F/Si(100)-(2×1) (1 ML, one F per dimer atom), Cl atom (in Cl2HSi; bonded to Si; one of 2 alike) of reacted SiHCl3 (split into Cl2FHSi (with F from the slab, with no bond to the surface) and Cl (on Si)), 0.85 nm⁻² coverage / HSE06 ΔSCF on r2SCAN+rVV10 geometries (remark: not checked against measurements; other products may be lower) / Cl 2p3/2 XPS chemical shift referenced to the Cl atom bonded to Si in the free SiHCl3 molecule: -0.70 eV
OH- and NH-covered beta-phase Si3N4(0001) (6.0 and 6.0 per nm², respectively), Cl atom (bonded to Hf; accepting an H bond from N, accepting an H bond from O; one of 4 alike) of intact adsorbed HfCl4, 0.67 nm⁻² coverage / r2SCAN ΔSCF on r2SCAN+rVV10 geometries (remark: not checked against measurements; the surface is metastable, as it has a lower form; a bond of the surface opens) / Cl 2p3/2 XPS chemical shift referenced to the Cl atom bonded to Hf in the free HfCl4 molecule: -1.74 eV / Cl 2p3/2 binding-energy shift excluding final-state relaxation, relative to Cl bound to Hf in gaseous HfCl4: -0.72 eV / final-state relaxation contribution to the Cl 2p3/2 chemical shift from chlorine bonded to hafnium in the free HfCl4 molecule: -1.02 eV
bare Co(0001) surface, Cl atom (in Cl2MoO; bonded to Mo, and to Co of the surface) of reacted MoOCl4 (split into Cl2MoO (on Co) and 2 × Cl (on Co)), 1.19 nm⁻² coverage / RPBE ΔSCF on r2SCAN+rVV10 geometries (remark: not checked against measurements; other products may be lower) / Cl 2p3/2 core-level shift (CLS) from Cl bound to Mo in gas-phase MoOCl4 after conversion to the vacuum scale by adding the adsorbate-free surface's work function: -2.18 eV
hydroxyl-terminated MgO(111) with 13.1 bridging OH groups per square nanometer, Cl atom (bonded to Si; one of 2 alike) of intact adsorbed SiCl4, 1.09 nm⁻² coverage / PBEsol ΔSCF on r2SCAN+rVV10 geometries (remark: not checked against measurements; a bond of the surface opens) / Cl 2p3/2 XPS chemical shift referenced to the Cl atom bonded to Si in the free SiCl4 molecule: -4.39 eV